La2ZnSiO6 (P4/mmm, #123) by PET-OMat-S (machine-learned potential) => shear modulus (VRH average) 83.59 GPa, Young's modulus (Voigt–Reuss–Hill average) 215.4 GPa, elastic stiffness coefficient c11 282.3 GPa, elastic stiffness coefficient c12 113.9 GPa, elastic stiffness coefficient c13 107.3 GPa, elastic stiffness coefficient c33 303.6 GPa
RbLaHf2O6 (P4/mmm, #123) by SevenNet-l3i5 (machine-learned potential) => shear modulus (VRH average) 89.90 GPa, Young's modulus (Voigt–Reuss–Hill average) 228.1 GPa, elastic stiffness coefficient c11 301.4 GPa, elastic stiffness coefficient c12 77.44 GPa, elastic stiffness coefficient c13 95.88 GPa, elastic stiffness coefficient c33 344.8 GPa
cubic aluminum phosphide by LDA => shear modulus (VRH average) 49.36 GPa, Young's modulus (Voigt–Reuss–Hill average) 124.9 GPa, elastic stiffness coefficient c11 133.3 GPa, elastic stiffness coefficient c12 66.37 GPa, elastic stiffness coefficient c44 64.02 GPa
Cu2AlGaO4 (P-3m1, #164) by PBE => shear modulus (VRH average) 68.24 GPa, Young's modulus (Voigt–Reuss–Hill average) 179.6 GPa, elastic stiffness coefficient c11 256.4 GPa, elastic stiffness coefficient c12 84.21 GPa, elastic stiffness coefficient c13 89.14 GPa
Pb3HgVP4 (P-43m) by PET-MAD-S 1.6 (machine-learned potential) (remark: doubtful: the cell is unstable against strain in DFT) => shear modulus (VRH average) 3.78 GPa, Young's modulus (Voigt–Reuss–Hill average) 11.06 GPa, elastic stiffness coefficient c11 61.41 GPa, elastic stiffness coefficient c12 42.80 GPa, elastic stiffness coefficient c44 1.85 GPa
Sn2CSi5 (Cmm2, #35) by PET-OMat-S (machine-learned potential) => shear modulus (VRH average) 43.48 GPa, Young's modulus (Voigt–Reuss–Hill average) 110.7 GPa
Pt3Fe (Pm-3m, #221), in the unit cell of Ni3Fe by EAM (force field) => shear modulus (VRH average) 63.08 GPa, Young's modulus (Voigt–Reuss–Hill average) 183.3 GPa, elastic stiffness coefficient c11 670.0 GPa, elastic stiffness coefficient c12 636.8 GPa, elastic stiffness coefficient c44 140.5 GPa, Poisson's ratio (Hill) 0.453
RbLiNb2O6 (R3, #146) by MACE-MPA-0 (machine-learned potential) => shear modulus (VRH average) 18.33 GPa, Young's modulus (Voigt–Reuss–Hill average) 48.20 GPa, elastic stiffness coefficient c11 142.1 GPa, elastic stiffness coefficient c12 63.74 GPa, elastic stiffness coefficient c13 16.80 GPa, elastic stiffness coefficient c33 32.47 GPa